Crystal & Space group & System & Method & Remark & Si-29 contact hyperfine constant [MHz] & Anisotropic HF interaction constant b for ²⁹Si (defined by A∥ = a + 2b) [MHz] \\
\hline
diamond cubic Si & Fd-3m & Fe–H complex (Fe$_\text{i}$–H$_\text{i}$), charge +1, spin 1, about Cs symmetry, nucleus: Si with 4 Si at 2.36 to 2.37 Å, 3.04 Å from the atom with the most spin & r2SCAN on HSE06 geometries & the isotropic part lacks core polarization & -9.49 & -1.17 \\
4H-SiC & - & As–vacancy complex (As$_\text{Si}$–V$_\text{C}$), 4H polytype, charge +2, spin 1/2, on the hexagonal site of C and the hexagonal site of Si, about C3v symmetry, nucleus: Si with 4 C at 1.88 to 1.91 Å, 6.16 Å from the atom with the most spin, mean of 3 alike & r2SCAN on HSE06 geometries & the isotropic part lacks core polarization & -10.8 & -1.03 \\
β-Si$_3$N$_4$ & - & P–vacancy complex (P$_\text{Si}$–V$_\text{N}$), charge +1, spin 1/2, on the N site with 3 Si at a mean 1.74 Å, about C1 symmetry, nucleus: Si with 3 N at 1.73 to 1.75 Å, 2.96 Å from the atom with the most spin & PBEsol on HSE06 geometries & this charge is never the stable one; the isotropic part lacks core polarization & -233 & -17.3 \\
low quartz (SiO$_2$) & - & N at an interstitial site, charge -2, spin 1/2, about C1 symmetry, nucleus: Si with 4 O at 1.68 to 1.74 Å and 1 N at 1.76 Å, 1.76 Å from the atom with the most spin & DD-PBE0 on HSE06 geometries & this charge is never the stable one; the isotropic part lacks core polarization & 40.7 & -3.51 \\
Si2N2O & Cmc21 & O on N's site next to a vacancy of N, charge -1, spin 1/2, about C1 symmetry, nucleus: Si with 1 O at 1.65 Å, 2 N at 1.75 to 1.77 Å and 1 Si at 2.25 Å, 2.25 Å from the atom with the most spin & r2SCAN on HSE06 geometries & the isotropic part lacks core polarization & 24.0 & -3.27 \\